Computed values

| Formula | Symmetry | Functional | abs(ΔE_RPA) vs. the ZrBeSi-type phase [meV per atom] |
|---|---|---|---|
| CuCdP | #216 | derived from the RPA on a second structure type (on r2SCAN's orbitals) | 58 |
| half-Heusler ScNiSb | - | derived from the RPA on a second structure type (on r2SCAN's orbitals) | 252 |